Simulation summary

ZrO$_{2}$:Ho (Pca2₁, 18.8% cation-site substitution, 4.69% of O sites vacant for charge balance) (no applied stress, random alloy modelled by one Zr$_{26}$Ho$_{6}$O$_{61}$ SQS, single-domain, axis convention: 1 the longest axis, 3 parallel to P on the fluorite-referenced branch) was studied in HSE06 hybrid DFT (remark: not checked against measurements; the polar phase is strongly distorted; a more distorted form of the stress-free polar phase is lower), where its piezoelectric constant e$_{33}$ equals 0.05 C/m2, its piezoelectric constant e$_{31}$ equals 0.32 C/m2, its piezoelectric constant e$_{32}$ equals -0.26 C/m2, its piezoelectric constant e$_{15}$ equals 0.18 C/m2 and its piezoelectric constant e$_{24}$ equals 0.74 C/m2.